Mo2CrNbN4 [P-3m1] was studied in DFT-r2SCAN, where its elastic constant C33 equals 773.0 GPa, its elastic constant C44 equals 233.2 GPa, its Poisson's ratio (Hill average) equals 0.236, its longitudinal speed of sound in a polycrystal equals 8.837 km/s, its transverse speed of sound in a polycrystal equals 5.193 km/s and its elastic Debye temperature equals 802.4 K.
Within DFT-r2SCAN, the Ti-Al-Ir compound Ti2Al3Ir3 [R-3m, No. 166] is found to have an elastic constant C33 of 379.6 GPa, an elastic constant C44 of 90.53 GPa, a Poisson's ratio (Hill average) of 0.249, a longitudinal speed of sound in a polycrystal of 5.705 km/s, a transverse speed of sound in a polycrystal of 3.297 km/s and an elastic Debye temperature of 444.0 K.
Within DFT-r2SCAN, MgPd6Ga [P4/mmm] is found to have an elastic constant C33 of 181.6 GPa, an elastic constant C44 of 68.14 GPa and a Poisson's ratio (Hill average) of 0.396.
the Sc-Au-Pd compound ScAuPd [P4/mmm, No. 123] was studied in DFT-r2SCAN, where its elastic constant C33 equals 213.4 GPa, its elastic constant C44 equals 51.54 GPa and its Poisson's ratio (Hill average) equals 0.363.
hafnium tantalum nitride (Hf4TaN4) [I4/m, No. 87] was studied in DFT-PBEsol, where its elastic constant C33 equals 525.5 GPa, its elastic constant C44 equals 125.3 GPa, its Poisson's ratio (Hill average) equals 0.253, its longitudinal speed of sound in a polycrystal equals 5.746 km/s, its transverse speed of sound in a polycrystal equals 3.303 km/s and its elastic Debye temperature equals 473.1 K.
cesium cadmium titanium oxide (Cs2CdTiO4) [I-4, No. 82] was studied in DFT-PBEsol, where its elastic constant C33 equals 42.67 GPa, its elastic constant C44 equals 11.09 GPa, its Poisson's ratio (Hill average) equals 0.386, its longitudinal speed of sound in a polycrystal equals 3.492 km/s, its transverse speed of sound in a polycrystal equals 1.503 km/s and its elastic Debye temperature equals 186.9 K.
hafnium tantalum germanide (Hf2TaGe2) [P4/mbm, No. 127] was studied in DFT-PBEsol, where its elastic constant C33 equals 235.6 GPa, its elastic constant C44 equals 123.8 GPa, its Poisson's ratio (Hill average) equals 0.242, its longitudinal speed of sound in a polycrystal equals 4.847 km/s, its transverse speed of sound in a polycrystal equals 2.827 km/s and its elastic Debye temperature equals 359.4 K.
HfMo8 [I4/mmm] was studied in DFT-r2SCAN, where its elastic constant C33 equals 451.7 GPa, its elastic constant C44 equals 96.91 GPa, its Poisson's ratio (Hill average) equals 0.298, its longitudinal speed of sound in a polycrystal equals 6.057 km/s, its transverse speed of sound in a polycrystal equals 3.251 km/s and its elastic Debye temperature equals 427.7 K.
Within DFT-r2SCAN, the Ag-Sn compound Ag4Sn [R-3m, No. 166] is found to have an elastic constant C33 of 128.1 GPa, an elastic constant C44 of 18.10 GPa, a Poisson's ratio (Hill average) of 0.362, a longitudinal speed of sound in a polycrystal of 3.499 km/s, a transverse speed of sound in a polycrystal of 1.627 km/s and an elastic Debye temperature of 204.1 K.
Within DFT-r2SCAN, NbGe2O6 [P-31m, No. 162] (remark: doubtful: a missing or small moment may come from starting with too little spin, or none) is found to have an elastic constant C33 of 344.8 GPa and an elastic constant C44 of 156.1 GPa.
Within DFT-r2SCAN, the Zr-Ru-In compound Zr6RuIn2 [P-62m, No. 189] is found to have an elastic constant C33 of 157.8 GPa, an elastic constant C44 of 51.11 GPa, a Poisson's ratio (Hill average) of 0.315, a longitudinal speed of sound in a polycrystal of 4.730 km/s, a transverse speed of sound in a polycrystal of 2.458 km/s and an elastic Debye temperature of 292.5 K.
potassium silver gold telluride (K2AgAuTe2) [P-6m2, No. 187] was studied in DFT-r2SCAN, where its elastic constant C33 equals 26.81 GPa, its elastic constant C44 equals 11.60 GPa, its Poisson's ratio (Hill average) equals 0.271, its longitudinal speed of sound in a polycrystal equals 2.992 km/s, its transverse speed of sound in a polycrystal equals 1.677 km/s and its elastic Debye temperature equals 175.8 K.
Pb2GeBr6 [R-3m, No. 166] was studied in rev-vdW-DF2, where its elastic constant C33 equals 22.17 GPa, its elastic constant C44 equals 8.82 GPa and its Poisson's ratio (Hill average) equals 0.297.
potassium strontium cadmium antimonide (K2SrCdSb2) [P-4m2, No. 115] was studied in DFT-PBEsol, where its elastic constant C33 equals 34.59 GPa, its elastic constant C44 equals 8.01 GPa, its Poisson's ratio (Hill average) equals 0.275, its longitudinal speed of sound in a polycrystal equals 2.993 km/s, its transverse speed of sound in a polycrystal equals 1.667 km/s and its elastic Debye temperature equals 167.9 K.
Within DFT-PBEsol, calcium tungsten oxide (CaWO4) [I41/a, No. 88] is found to have an elastic constant C33 of 128.8 GPa, an elastic constant C44 of 28.09 GPa, a Poisson's ratio (Hill average) of 0.344, a longitudinal speed of sound in a polycrystal of 4.384 km/s, a transverse speed of sound in a polycrystal of 2.138 km/s and an elastic Debye temperature of 305.4 K. As measured, it has a C33 of 125 GPa (scheelite, single crystal, 298 K), a C44 of 34 GPa (single crystal, 293 K), a Poisson's ratio of 0.299 (tetragonal, 293 K, Hill average of single-crystal elastic constants), a longitudinal speed of sound of 4.616 km/s (tetragonal, 293 K, Hill average of single-crystal elastic constants), a transverse speed of sound of 2.466 km/s (tetragonal, 293 K, Hill average of single-crystal elastic constants) and a Debye temperature of 349.1 K (tetragonal, 293 K, from elastic constants, Hill average of measured adiabatic single-crystal elastic constants).
BaCa3Mg4P4H4 [I4mm] was studied in DFT-r2SCAN, where its elastic constant C33 equals 54.34 GPa, its elastic constant C44 equals 22.13 GPa, its Poisson's ratio (Hill average) equals 0.242, its longitudinal speed of sound in a polycrystal equals 5.578 km/s, its transverse speed of sound in a polycrystal equals 3.253 km/s and its elastic Debye temperature equals 404.6 K.